DFT results

ordered Ge0.5Si0.5O2 [No. 65], (010) surface plane, 12.3 Å thick layer by DFT (LDA) -> surface energy 1.36 J/m^2